{"formula": "H2CdO2", "sg": "P-3m1, trigonal", "case": "(0001) plane strained biaxially by -1.6%", "xc": "DFT-LDA", "harmonic mean of the directional hole effective masses [m0]": 1.028, "elastic strain energy [meV/atom]": 2.793, "average in-plane normal stress (+ tensile, − compressive) [GPa]": -2.730}